Computed values

At the AM05 level, Nb2MoGe2 (P4/mbm) shows a formation energy of -0.4 eV/atom.
At the r²SCAN+SOC level, Zr3Hf3GeSi2 (P-62m) (ε_biax = +1% in the (11-20) plane) shows a density of states within about 0.2 eV of the Fermi level of 0.517 states/eV per atom.
According to GGA-PBEsol, Zn2Be2NaP3 (R3m) (R3m configuration, 50% heteroatomic pairs) has an onset of strong absorption (10 per μm) of 1.869 eV, a reflectance at 589 nm of 34.32 %, a refractive index at 589 nm of 3.746, an extinction coefficient at 589 nm of 0.538, a refractive index at 193 nm of 1.027 and an extinction coefficient at 193 nm of 2.617.
According to r²SCAN0, Pb3MgS2SeTe (I4mm) (-0.8% axial strain in the [110] direction) has a calculated band gap of 2.1 eV.
According to r²SCAN+D3(BJ), C8H6O4 (P-1) (at 1 GPa) has a lowest optical phonon at the zone centre (negative if imaginary) of 76.61 cm⁻¹.
At the GGA-PBEsol level, La4Sc2O (I4/mmm) shows a formation energy of -0.6 eV/atom.
According to SevenNet-0 (machine-learned potential), CuSiF6 (P-31c) has an elastic constant C11 of 66.84 GPa, an elastic constant C12 of 23.92 GPa, an elastic constant C13 of 22.59 GPa, an elastic constant C33 of 108.5 GPa and an elastic constant C44 of -32.79 GPa.
At the r²SCAN level, NiPt2Mn3Fe2 (Amm2) shows a density of states within about 0.2 eV of the Fermi level of 0.954 states/eV per atom, a spin polarisation near the Fermi level of -21.30 % and a largest spin moment on one atom of 3.442 μB.
At the HSE06@PBE level, perovskite lanthanum indium oxide (ε_biax = +2.4% in the (001) plane) shows a calculated smallest direct gap of 4.021 eV.
According to HSE03, HfSc2As3 (I4/mmm) has a density of states within about 0.2 eV of the Fermi level of 0.235 states/eV per atom.
At the r²SCAN level, Sc4Pb3O9 (R3) shows a hole mass (harmonic mean over directions) of 1.315 m_e.
According to r²SCAN, In2CS (I-42d) (+4.5% uniaxial strain along [110]) has a hole mass (harmonic mean over directions) of 0.201 m_e, a median energy of the optical transitions of 4.866 eV, an energy relative to the unstrained cell of 12.14 meV/atom and a uniaxial stress, positive in tension of 4.129 GPa.
According to LDA, SiH8 (I-4m2) (at 1 GPa) has a volume of 8 Å³/atom.
At the HSE level, Hg5Cd3S7Se (P3m1) (remark: doubtful: it includes the strain energy of another functional's geometry) shows a formation energy of -0.4 eV/atom.
According to SevenNet-0 (machine-learned potential), Zr5BSn3 (P63/mcm) has a volume of 21 Å³/atom.
At the r²SCAN+D3(BJ) level, C8H8O2Se2 (P-1) (at the lattice parameters of C8H8O2S2) shows a calculated band gap of 1.1 eV.
According to LDA, NiY5Te4 (I4/m) (at the lattice parameters of Y5NiSe4) has a density of states within about 0.2 eV of the Fermi level of 0.601 states/eV per atom.
According to r²SCAN+D3(BJ), PtZrS4 (P2/m) (ε_biax = +2% in the (100) plane, all other strains zero) has a mean distance to the nearest neighbour of 2.457 Å, a shortest distance from Zr to its first shell of neighbours of 2.572 Å and a longest distance from Zr to its first shell of neighbours of 2.574 Å.
At the GGA-PBEsol level, GaInS3 (P61) shows a mean electron effective mass of 0.22 m_e.
At the GGA-PBEsol level, GaFe2C (P-6m2) (ε_biax = -1% in the (10-10) plane) shows a lattice constant c of 11.67 Å, a density of 7.865 g/cm³, a mean distance to the nearest neighbour of 2.056 Å, a shortest distance from Ga to its first shell of neighbours of 2.547 Å, a longest distance from Ga to its first shell of neighbours of 2.858 Å and a strain normal to the (10-10) plane of 1.115 %.
At the PET-MAD-S 1.6 (machine-learned potential) level, InAlWS6 (P-31c) shows a bulk modulus of 84 GPa.
At the r²SCAN level, CoTa2 (I4/mcm) (+0.8% axial strain in the [001] direction) (remark: doubtful: the average over energy may be far from the value at the Fermi level itself, and can even change the other way) shows a density of states within about 0.2 eV of the Fermi level of 0.846 states/eV per atom.
At the r²SCAN level, Mn2YGeSi (I4mm) shows a net magnetic moment of 0.9 μB/atom.
According to optB88-vdW, CsFe2Bi2 (I4/mmm) (remark: doubtful: it includes the strain energy of another functional's geometry) has a formation energy of 0.1 eV/atom.